Calculated properties

An Ir_Hf center in monoclinic hafnia (P2₁/c) (charge 0, spin 1/2, about C1 symmetry, nucleus: O with 1 Ir at 1.94 Å and 2 Hf at 2.06 to 2.16 Å, 1.94 Å from the atom with the most spin) was studied in HSE06, where its oxygen-17 hyperfine interaction tensor eigenvalue closest to zero equals 4.70 MHz, its oxygen-17 hyperfine interaction tensor eigenvalue with the middle absolute value equals 8.30 MHz, its ¹⁷O HFC principal value Aii (greatest in magnitude) equals -34.5 MHz and its core-polarisation term of the isotropic ¹⁷O HFCC equals 9.27 MHz.